DFT results

Q: What does DFT-r2SCAN give for the 99Ru Mössbauer spectrum of Ca2MgRuO6 in C2/m?
A: The ruthenium isomer shift referenced to metallic ruthenium is 0.34 mm/s, the Ru Mössbauer quadrupole coupling constant e²qQ is -0.22 mm/s, the Ru-site Vzz is -2.80 ×10²¹ V/m² and the EFG asymmetry (Ru) is 0.23.

Q: What does DFT-r2SCAN give for the 99Ru Mössbauer spectrum of NbRuIrZn in F-43m?
A: The ruthenium isomer shift referenced to metallic ruthenium is -0.38 mm/s and the Ru Mössbauer quadrupole coupling constant e²qQ is 0.00 mm/s.